| crystal | system | method | remark | result |
|---|---|---|---|---|
| Cl segregated to the coincidence interface between Mo(001) and TiN(001) | solute occupying the most compressed Mo site, one per 0.79 nm², surface cells matched 8:9, rotated by 45°, TiN strained -0.7% and -0.7% | r²SCAN | not checked against measurements; an idealized interface, with no sites tried inside the TiN | segregation energy from a substitutional site in bulk Mo (negative if bound) -2.48 eV |
| Sn at the Σ7 (321)[-111] symmetric tilt grain boundary in bcc Mo | one solute atom per 0.93 nm² | RPBE | the same calculation in r2SCAN missed its lab check | segregation energy from a substitutional site in bulk Mo (negative if bound) (most stable site) -0.91 eV |
| Al at the coincidence interface of Mo(110) with O-terminated α-quartz SiO2(0001) | one solute atom per 1.19 nm², matched at 17:6 surface cells, rotated by 4.7°, SiO2 strained by -0.9% and -4.3% | RPBE | not checked against measurements; an idealized interface, with no sites tried inside the SiO2; the partner has distorted | segregation energy from a substitutional site in bulk Mo (negative if bound) (most stable site) -0.69 eV |
| Cu at the Mo(110)/bcc Ta(110) coincidence interface | one impurity atom per 0.63 nm², near-coincidence match of 9:8 surface cells, in-plane rotation 19.5°, misfit accommodated by straining the tantalum 1.1% and 1.1% | GGA-PBEsol | not checked against measurements; an idealized interface, with no sites tried inside the Ta; an atom of the conductor has entered the other material | segregation energy from a substitutional site in bulk Mo (negative if bound) (most stable site) -0.74 eV |
| Ni at the coincidence interface of Mo(110) with β-Si3N4(0001) | one solute atom per 1.05 nm², matched at 15:2 surface cells, rotated by 19.5°, Si3N4 strained by 3.6% and 1.5% | RPBE | not checked against measurements; an idealized interface, with no sites tried inside the Si3N4 | segregation energy from a substitutional site in bulk Mo (negative if bound) (most stable site) -1.52 eV |
| interfacial W in the Mo(110)/Ta-TaN(0001) coincidence interface (Ta-terminated TaN, WC structure type) | Γ = 1/1.05 atoms/nm², 15:14 interface supercell, twisted by 0.4°, TaN lattice strained 1.4% and -0.7% | GGA-PBEsol | not checked against measurements; an idealized interface, with no sites tried inside the TaN | segregation energy from a substitutional site in bulk Mo (negative if bound) (most stable site) 0.00 eV |